Calculated properties

Crystal	Symmetry	Theory	V/N [Å^3/atom]
Bi2Sn2Se5	P-3m1, trigonal	r²SCAN+rVV10	28.1